First-principles data

Calculations on GeSnC (Imma) with PBEsol yield a total-energy difference E − E(ordered I41md) of -162.7 meV/atom.
With MACE-MPA-0+D3(BJ) (machine-learned potential), we obtain for ZrSnO4 (P-42_1m) a total-energy difference E − E(ordered I41md) of -9.755 meV/atom.
With RPA@r2SCAN, we obtain for IrAlO4 (Cmmm) a total-energy difference E − E(ordered I41md) of 45.12 meV/atom.